Computed values

Hg2Pb2AsP2Sb [#5]
functional: r²SCAN
density of states within about 0.2 eV of the Fermi level: 0.093 states/eV per atom

ScCo2BSi [#107]
functional: GGA-PBEsol
elastic constant C33: 298.2 GPa
elastic constant C44: 129.4 GPa
Drude plasma energy (mean over directions): 4.911 eV
Drude plasma energy (in the basal plane): 4.201 eV
Drude plasma energy (along c): 6.087 eV
resistivity times mean free path, ρλ (mean over directions): 11.01 10⁻¹⁶ Ω m²